Computed values

wurtzite GaN (space group P6_3mc), V_{Ga}-V_{N} complex, charge -1, spin 1/2, about C1 symmetry, nucleus: Ga with 4 N at 1.92 to 1.96 Å, 1.92 Å from the atom with the most spin, the higher in isotropic coupling's size of 2 such by DD-PBE0 on HSE06 geometries → CQ(⁶⁹Ga) 11.7 MHz, net spin within the atom's Voronoi cell -0.003 electrons
thiophene adsorbed on bare α-Al2O3(0001), coverage 0.73 per nm², intact by HSE06-D3//r2SCAN+rVV10 (remark: not checked against measurements) → adsorption energy, negative when adsorption is favourable -1.22 eV
hydroxylated m-HfO2(-111) with 2.3 terminal and 2.3 bridging OH groups per nm², reaction O-H* + Hf(NEt2)4 → O-Hf(NEt2)3* + HNEt2 (first ligand exchange), 1.31 nm² cell by r2SCAN+rVV10 (remark: this method missed its lab check on barriers; crowded by its periodic images) → surface reaction barrier from the adsorbed reactant, E_act 0.02 eV, saddle-point energy relative to the separated reactants -2.05 eV, reverse activation energy from the adsorbed products 0.22 eV
Si–C bond scission by water in the low-k SiOCH cluster model SiF3–CH3 under aqueous conditions, no further explicit waters, etchant at 1 mol/L, direct path with no adduct by LC-ωPBE-D3(BJ)/SMD//B3LYP-D4 (remark: this method missed its lab check) → overall free-energy barrier ΔG‡ (25 °C, largest climb from the reactants or any earlier minimum) 192.5 kJ mol⁻¹, log₁₀(k_TST/s⁻¹) per bond (pure H₂O, 25 °C) -20.9
gas-phase dissociation CFCl2Br⁺ (in loosely held pieces) → CFCl2⁺ + Br by ωB97M-V//ωB97X-D3(BJ) (remark: not checked against measurements) → 0 K dissociation energy 0.23 eV
third transition state in the aqueous cleavage of the Si-N bond of Si(OH)3-NH2 (a cluster model of silicon nitride) by water (helped by NH4⁺), 3 further explicit waters, etchant at 1 mol/L, associative path; at this point: Si-N breaks by ωB97M-V/SMD//B3LYP-D4 → Wiberg index of the scissile Si–N bond to the leaving group 0.23, IAO net charge q(Si) of the central atom 1.89 e, IAO atomic charge on the departing N atom -0.81 e
two-atom system of uncharged P and Sr in free space, lowest electronic state found, head-on collision, by centre-of-mass energy by scalar-relativistic PBE0 (remark: not checked against measurements) → turning-point distance for a collision energy of 1 eV 1.995 Å, turning-point distance for a collision energy of 3 eV 1.854 Å, turning-point distance for a collision energy of 10 eV 1.605 Å, turning-point distance for a collision energy of 30 eV 1.333 Å, turning-point distance for a collision energy of 100 eV 1.044 Å, turning-point distance for a collision energy of 300 eV 0.766 Å
tantalum substituting for molybdenum next to one hydrogen adatom in free-standing monolayer 2H-MoS2 by HSE06 (remark: the same atoms are lower as another defect; such values missed their lab check) → (1+/0) defect level above the top of the valence band -0.21 eV, (1+/0) defect level below the bottom of the conduction band 2.43 eV, charge-state transition energy E(+1/0) on the absolute vacuum scale -6.59 eV, (0/1-) defect level above the top of the valence band 2.24 eV, (0/1-) defect level below the bottom of the conduction band -0.02 eV, charge-state transition energy E(0/-1) on the absolute vacuum scale -4.13 eV
4H-SiC, O_{C}-O_{i} complex, 4H polytype, charge 0, on the C site with 4 Si at 1.89 Å by r²SCAN (remark: such values missed their lab check) → initial-state C 1s core-level shift (CLS) in binding energy vs. pristine bulk, mean over 4 atoms 3.0 Å from the defect centre 0.35 eV, initial-state C 1s core-level shift (CLS) in binding energy vs. pristine bulk, mean over 8 atoms 3.2 Å from the defect centre -0.25 eV
two-atom system of uncharged Sb and Lu in free space, lowest electronic state found, relative to the separate atoms by scalar-relativistic PBE0 (remark: not checked against measurements) → interaction energy at a separation of 0.4 Å 8013.9 eV, interaction energy at a separation of 0.45 Å 5506.9 eV, interaction energy at a separation of 0.5 Å 3895.2 eV, interaction energy at a separation of 0.6 Å 2105.7 eV, interaction energy at a separation of 0.7 Å 1203.6 eV, interaction energy at a separation of 0.8 Å 707.7 eV
gaseous bis(cyclopentadienyl)iron (FeCp2), C atom (bonded to H, 2 C and Fe; one of 10 alike), isolated molecule by PBEsol ΔSCF on r2SCAN+rVV10 geometries → C 1s photoelectron peak position on a vacuum-referenced binding-energy scale calibrated with one experimental line 290.19 eV, C 1s CLS relative to C coordinated to 4 H in an isolated CH4 molecule -0.65 eV
In2O3 in the amorphous phase, In atom (bonded to 5 O; 2.76 Å from the defect) at interstitial H (charge -1; as H on metal; nearest metals In at 1.8 Å, In at 1.9 Å, In at 2.8 Å, In at 2.9 Å and In at 3.5 Å) by r²SCAN (remark: such values missed their lab check, which had only other elements; a learned potential made the glass; usually not the lowest form at this charge) → ¹¹⁵In quadrupolar coupling constant C_Q -282 MHz, asymmetry parameter of the nuclear quadrupole interaction 0.52
clean W(110), tetrakis(dimethylamido)hafnium adsorbed on a full inhibitor layer of butylamine (bound by BuNH2 → C4H10N* + ½ H2; 6.1 per nm²), 1.48 nm² cell by r2SCAN+rVV10 → minimum C(molecule)–H(inhibitor) distance 2.64 Å, elevation of the precursor's Hf above the highest non-hydrogen atom of the undisturbed layer 4.0 Å, Q_Bader(adsorbate) 0.02 e
the gas-phase dissociation HfCl3(NHMe) → HfCl3 + NHMe by r2SCAN-D4//ωB97X-D3(BJ) (remark: not checked against measurements) → dissociation energy at 0 K 4.24 eV
V_O in a-InGaZnO4 (cooling rate 270 K/ps), 168-atom sample no. 2, Fermi level at the conduction band minimum, against ½O2 by HSE06 (remark: a learned potential made the glass; not checked against measurements) → E_f at the most stable site (q = 0) 2.51 eV
a-SiO2 with a surface OH coverage of 4.1 per nm², reaction O-[C3H9Si]* + Hf(NEtMe)4 → O-Hf(NEtMe)3* + [C3H9Si]NEtMe (Hf(NEtMe)4 = tetrakis(ethylmethylamido)hafnium) at a full inhibitor layer of (dimethylamino)trimethylsilane (bound by SiMe3(NMe2) + H* → SiC3H9* + C2H7N; 2.8 per nm²), 1.45 nm² cell by rev-vdW-DF2//r2SCAN+rVV10 (remark: not checked against measurements; one patch of a glass that a learned potential made; the slab has a lower form) → final-state energy with products adsorbed, relative to reactants at infinite separation -0.05 eV, overall reaction energy, separated reactants to separated products -0.18 eV